{"formula": "orthorhombic Pt4Sb", "sg": "Imma, orthorhombic", "case": "recoil-free γ-ray resonance absorption by antimony-121", "xc": "r2SCAN", "isomer shift against InSb (Sb) [mm/s]": 0.46, "quadrupole coupling (Sb) [mm/s]": -4.17, "field gradient Vzz (Sb) [×10²¹ V/m²]": 9.51, "field gradient's asymmetry (Sb)": 0.02}
{"formula": "orthorhombic BiSrSb", "sg": "Cmcm, orthorhombic", "case": "recoil-free γ-ray resonance absorption by antimony-121", "xc": "r2SCAN+rVV10", "isomer shift against InSb (Sb) [mm/s]": -1.20, "quadrupole coupling (Sb) [mm/s]": 18.60, "field gradient Vzz (Sb) [×10²¹ V/m²]": -42.4, "field gradient's asymmetry (Sb)": 0.04}
{"formula": "tetragonal GaSc5Sb2", "sg": "I4/mcm, tetragonal", "case": "recoil-free γ-ray resonance absorption by antimony-121", "xc": "r2SCAN", "isomer shift against InSb (Sb) [mm/s]": 1.83, "quadrupole coupling (Sb) [mm/s]": 5.15, "field gradient Vzz (Sb) [×10²¹ V/m²]": 11.7, "field gradient's asymmetry (Sb)": 0.99}
{"formula": "monoclinic Tl2NaSbCl6", "sg": "P21/c, monoclinic", "case": "recoil-free γ-ray resonance absorption by antimony-121", "xc": "r2SCAN+rVV10", "isomer shift against InSb (Sb) [mm/s]": -10.90, "quadrupole coupling (Sb) [mm/s]": 0.30, "field gradient Vzz (Sb) [×10²¹ V/m²]": -0.69, "field gradient's asymmetry (Sb)": 0.62}
{"formula": "orthorhombic Bi3SbS6", "sg": "Cmc21, orthorhombic", "case": "recoil-free γ-ray resonance absorption by antimony-121", "xc": "r2SCAN+rVV10", "isomer shift against InSb (Sb) [mm/s]": -6.30, "quadrupole coupling (Sb) [mm/s]": 6.27, "field gradient Vzz (Sb) [×10²¹ V/m²]": -14.3, "field gradient's asymmetry (Sb)": 0.29}
{"formula": "orthorhombic Li2SbBr6", "sg": "Pnnm, orthorhombic", "case": "recoil-free γ-ray resonance absorption by antimony-121", "xc": "r2SCAN+rVV10", "isomer shift against InSb (Sb) [mm/s]": -4.55, "quadrupole coupling (Sb) [mm/s]": 0.84, "field gradient Vzz (Sb) [×10²¹ V/m²]": -1.91, "field gradient's asymmetry (Sb)": 0.17}
{"formula": "orthorhombic ZnBa2Sb2", "sg": "Ibam, orthorhombic", "case": "recoil-free γ-ray resonance absorption by antimony-121", "xc": "r2SCAN+rVV10", "isomer shift against InSb (Sb) [mm/s]": 1.03, "quadrupole coupling (Sb) [mm/s]": 6.52, "field gradient Vzz (Sb) [×10²¹ V/m²]": -14.9, "field gradient's asymmetry (Sb)": 0.13}
{"formula": "trigonal RbGeSbBr6", "sg": "P312, trigonal", "case": "recoil-free γ-ray resonance absorption by antimony-121", "xc": "r2SCAN+rVV10", "isomer shift against InSb (Sb) [mm/s]": -9.89, "quadrupole coupling (Sb) [mm/s]": 0.16, "field gradient Vzz (Sb) [×10²¹ V/m²]": -0.37, "field gradient's asymmetry (Sb)": 0.00}